Calculated properties

According to r2SCAN+U, VNbMnO6 [Cm, monoclinic] has a mean Bader charge (Mn) of 1.65 e, a mean Bader charge (Nb) of 2.81 e, a mean Bader charge (V) of 2.34 e and a mean Bader charge (O) of -1.13 e.
According to r2SCAN+rVV10, BaMgBiSb [I4/mmm] has a mean Bader charge (Ba) of 1.28 e, a mean Bader charge (Mg) of 1.54 e, a mean Bader charge (Bi) of -0.59 e and a mean Bader charge (Sb) of -2.24 e.
At the r²SCAN level, PtIr2Mg6 [P-3m1, trigonal] shows a mean Bader charge (Mg) of 1.54 e, a mean Bader charge (Ir) of -3.57 e and a mean Bader charge (Pt) of -2.11 e.
At the r²SCAN level, Mg3Cu2Zn [P4/mmm] shows a mean Bader charge (Mg) of 1.55 e, a mean Bader charge (Cu) of -1.63 e and a mean Bader charge (Zn) of -1.40 e.